Simulation summary

Crystal, Space group, System, Method, Lowest zone-centre optic mode frequency (negative when imaginary) [cm^-1]
1T-vanadium disulfide, P-3m1, uniaxial strain ε = +2.4% along [11-20], HSE06+D3(BJ), 192.9